DFT results

According to SevenNet-l3i5 (machine-learned potential), In2Hf2O7 in C2/m (remark: doubtful: the cell is unstable against strain in DFT) has a bulk modulus B of 107 GPa. At the SevenNet-0 (machine-learned potential) level, orthorhombic FeCoF₄ in Cmmm shows a bulk modulus B of 96 GPa. According to PET-OMat-S (machine-learned potential), orthorhombic NbMnSi₂ in Pmn2₁ has a bulk modulus B of 167 GPa. According to PET-OMAD-S (machine-learned potential), rhombohedral Au₂In₃Ag in R3m has a bulk modulus B of 74 GPa.